{"formula": "unsupported 12-cation-layer HfO₂ (1̄01) slab cleaved from the monoclinic P21/c phase", "case": "bare", "xc": "r2SCAN+rVV10", "remark": "not checked against measurements; the k-mesh can miss a band edge", "ionisation energy (mean of both faces) [eV]": 6.88, "electron affinity (mean of both faces) [eV]": 2.40, "theoretical band gap (counting any surface states) [eV]": 4.49}
{"formula": "polar o-phase (Pca21) Hf₀.₅Zr₀.₅O₂ (111) film with 6 layers of metal ions and vacuum on both sides", "case": "polar axis c, Hf and Zr in alternate planes, bare", "xc": "r2SCAN+rVV10", "remark": "the same calculation in HSE06 missed its lab check; the k-mesh can miss a band edge", "ionisation energy (from the bulk band edge, polarization's positive face) [eV]": 6.15, "ionisation energy (from the bulk band edge, polarization's negative face) [eV]": 8.45}